First-principles data

Crystal	Symmetry	System	Method	Result
CuInSn	P3m1	-	revPBE	DOS near EF (about ±0.2 eV) 0.343 states/eV per atom; average band velocity magnitude at EF 10.61 10⁵ m/s
NbCrN2	P4/mmm	+1.5% axial strain in the [100] direction	LDA	DOS near EF (about ±0.2 eV) 0.466 states/eV per atom; average band velocity magnitude at EF 5.789 10⁵ m/s; spin polarization near the Fermi level 1.68 %; largest atomic spin magnetic moment 2.015 Bohr magnetons